First-principles data

r2SCAN+rVV10 gives monoclinic NbWS$_{5}$ (Pm, #6) a calculated density of 5.16 g/cc, an E$_{hull}$ (compound itself excluded from the hull) of 30 meV/atom, an E$_{coh}$ of 5.28 eV/atom and a DOS(E$_{F}$) of 0.06 per eV per atom.

r²SCAN predicts that hexagonal Cr$_{4}$GaGeC$_{2}$ (P$\bar{6}$m2, #187) has a calculated density of 6.54 g/cc, an E$_{hull}$ (compound itself excluded from the hull) of 3 meV/atom, an E$_{coh}$ of 4.56 eV/atom and a DOS(E$_{F}$) of 0.53 per eV per atom.

r²SCAN predicts that triclinic Cu$_{5}$NbO$_{4}$ (P$\bar{1}$, #2) has a calculated density of 6.19 g/cc, an E$_{hull}$ (compound itself excluded from the hull) of 75 meV/atom, an E$_{coh}$ of 4.89 eV/atom and a DOS(E$_{F}$) of 0.02 per eV per atom.

r²SCAN predicts that orthorhombic Pt$_{3}$HgCd$_{2}$ (Cmmm, #65) has a calculated density of 16.26 g/cc, an E$_{hull}$ (compound itself excluded from the hull) of 28 meV/atom, an E$_{coh}$ of 3.56 eV/atom and a DOS(E$_{F}$) of 0.26 per eV per atom.

r²SCAN predicts that monoclinic Sc$_{2}$TiN$_{2}$ (P2$_{1}$/m, #11) has a calculated density of 4.22 g/cc, an E$_{coh}$ of 6.14 eV/atom and a DOS(E$_{F}$) of 0.369 per eV per atom.

r2SCAN+rVV10 gives orthorhombic Sb(BF$_{4}$)F$_{4}$ (Cmcm, #63) a calculated density of 3.68 g/cc, an E$_{hull}$ (compound itself excluded from the hull) of 39 meV/atom and an E$_{coh}$ of 4.21 eV/atom.

r2SCAN+rVV10 predicts that monoclinic MgPNS$_{2}$ (P2$_{1}$/c, #14) has a calculated density of 2.40 g/cc, an E$_{hull}$ (compound itself excluded from the hull) of 120 meV/atom and an E$_{coh}$ of 4.12 eV/atom.

r²SCAN predicts that monoclinic PdGa$_{2}$O$_{3}$ (P2$_{1}$, #4) has a calculated density of 7.12 g/cc, an E$_{hull}$ (compound itself excluded from the hull) of 60 meV/atom, an E$_{coh}$ of 4.73 eV/atom and a DOS(E$_{F}$) of 0.22 per eV per atom.

r²SCAN predicts that Ca2Cu5N3 (P1) has a calculated density of 5.57 g/cc, an E$_{hull}$ (compound itself excluded from the hull) of 43 meV/atom, an E$_{coh}$ of 4.15 eV/atom and a DOS(E$_{F}$) of 0.18 per eV per atom.

r2SCAN+rVV10 gives monoclinic Rb$_{2}$(NH$_{2}$)Cl (P2$_{1}$/m, #11) a calculated density of 2.89 g/cc, an E$_{hull}$ (compound itself excluded from the hull) of 15 meV/atom and an E$_{coh}$ of 3.11 eV/atom.

r²SCAN gives monoclinic Mo$_{7}$B$_{2}$ (C2/m, #12) a calculated density of 9.48 g/cc, an E$_{hull}$ (compound itself excluded from the hull) of 105 meV/atom, an E$_{coh}$ of 5.88 eV/atom and a DOS(E$_{F}$) of 0.59 per eV per atom.

r2SCAN+rVV10 gives monoclinic GeSbAsSe$_{5}$ (C2, #5) a calculated density of 5.07 g/cc, an E$_{hull}$ (compound itself excluded from the hull) of 17 meV/atom and an E$_{coh}$ of 3.16 eV/atom.

r²SCAN gives triclinic Fe$_{21}$Ga$_{7}$O$_{40}$ (P1, #1) a calculated density of 5.27 g/cc, an E$_{hull}$ (compound itself excluded from the hull) of 37 meV/atom, an E$_{coh}$ of 5.14 eV/atom and a DOS(E$_{F}$) of 0.17 per eV per atom.

r2SCAN+rVV10 gives monoclinic SnMo$_{2}$O$_{5}$ (P2$_{1}$/c, #14) a calculated density of 6.24 g/cc, an E$_{hull}$ (compound itself excluded from the hull) of 18 meV/atom and a DOS(E$_{F}$) of 0.12 per eV per atom.

In the lab, NiO (bunsenite, Fm-3m) shows a density of 6.898 g/cm³ (mineral, specific gravity). r2SCAN+U gives orthorhombic nickel oxide (Cmcm, #63) a calculated density of 5.83 g/cc.

r2SCAN+rVV10 gives orthorhombic AuZn$_{2}$In (Pmmn, #59) a calculated density of 10.36 g/cc, an E$_{hull}$ (compound itself excluded from the hull) of 61 meV/atom, an E$_{coh}$ of 2.60 eV/atom and a DOS(E$_{F}$) of 0.30 per eV per atom.

r²SCAN gives monoclinic BaSbTe$_{3}$ (P2$_{1}$/m, #11) a calculated density of 5.77 g/cc, an E$_{coh}$ of 3.17 eV/atom and a DOS(E$_{F}$) of 0.187 per eV per atom.

r2SCAN+rVV10 predicts that orthorhombic AlSbO$_{3}$S (Cmcm, #63) has a calculated density of 4.07 g/cc, an E$_{hull}$ (compound itself excluded from the hull) of 245 meV/atom, an E$_{coh}$ of 4.83 eV/atom and a DOS(E$_{F}$) of 0.15 per eV per atom.

r2SCAN+rVV10 gives monoclinic SnMo$_{2}$O$_{7}$ (P2$_{1}$/c, #14) a calculated density of 6.00 g/cc, an E$_{hull}$ (compound itself excluded from the hull) of 32 meV/atom and a DOS(E$_{F}$) of 0.14 per eV per atom.

r2SCAN+rVV10 predicts that trigonal HfFe$_{4}$As$_{4}$ (P$\bar{3}$m1, #164) has a calculated density of 7.93 g/cc, an E$_{coh}$ of 4.56 eV/atom and a DOS(E$_{F}$) of 0.425 per eV per atom.

Measurements on BiMnO3 (perovskite) find a density of 8.43 g/cm³ (from unit-cell volume). r2SCAN+U gives monoclinic bismuth manganite (Pc, #7) a calculated density of 8.37 g/cc, an E$_{hull}$ (compound itself excluded from the hull) of 30 meV/atom and a DOS(E$_{F}$) of 0.06 per eV per atom.

r²SCAN gives tetragonal MgVBe$_{2}$ (P4/mmm, #123) a calculated density of 3.12 g/cc, an E$_{hull}$ (compound itself excluded from the hull) of 371 meV/atom, an E$_{coh}$ of 3.31 eV/atom and a DOS(E$_{F}$) of 0.36 per eV per atom.

r2SCAN+rVV10 gives Ni2MoSe5 (P-3) a calculated density of 6.71 g/cc, an E$_{hull}$ (compound itself excluded from the hull) of 54 meV/atom, an E$_{coh}$ of 4.13 eV/atom and a DOS(E$_{F}$) of 0.24 per eV per atom.

GGA-PBEsol predicts that MgTi2VN4 (I-4m2) has a calculated density of 5.18 g/cc, an E$_{hull}$ (compound itself excluded from the hull) of 55 meV/atom and a DOS(E$_{F}$) of 0.22 per eV per atom.

r2SCAN+U+rVV10 predicts that CoWO3(CO3) (Pc) has a calculated density of 6.12 g/cc and an E$_{hull}$ (compound itself excluded from the hull) of 41 meV/atom.

r2SCAN+rVV10 gives Mg2Fe2Se5 (P21/m) a calculated density of 4.59 g/cc, an E$_{hull}$ (compound itself excluded from the hull) of 76 meV/atom, an E$_{coh}$ of 3.79 eV/atom and a DOS(E$_{F}$) of 0.14 per eV per atom.

r²SCAN predicts that MoP2O6 (P21/m) has a calculated density of 3.28 g/cc, an E$_{hull}$ (compound itself excluded from the hull) of 91 meV/atom and an E$_{coh}$ of 5.34 eV/atom.

r2SCAN+rVV10 predicts that tetragonal SrI$_{2}$Br$_{4}$ (I4/mcm, #140) has a calculated density of 4.33 g/cc and an E$_{coh}$ of 2.54 eV/atom.

r2SCAN+rVV10 gives trigonal BeNiHfS$_{4}$ (P3m1, #156) a calculated density of 5.06 g/cc, an E$_{hull}$ (compound itself excluded from the hull) of 36 meV/atom, an E$_{coh}$ of 5.21 eV/atom and a DOS(E$_{F}$) of 0.07 per eV per atom.

r2SCAN+rVV10 predicts that monoclinic LiSbSe$_{2}$ (C2/c, #15) has a calculated density of 5.05 g/cc, an E$_{coh}$ of 3.17 eV/atom and a DOS(E$_{F}$) of 0.02 per eV per atom.

r2SCAN+rVV10 predicts that Sn3O4 (P42/mbc) has a calculated density of 6.06 g/cc, an E$_{hull}$ (compound itself excluded from the hull) of 49 meV/atom and an E$_{coh}$ of 4.74 eV/atom.

r²SCAN predicts that triclinic Ni$_{5}$B$_{3}$ (P$\bar{1}$, #2) has a calculated density of 8.04 g/cc, an E$_{hull}$ (compound itself excluded from the hull) of 1 meV/atom, an E$_{coh}$ of 5.51 eV/atom and a DOS(E$_{F}$) of 0.46 per eV per atom.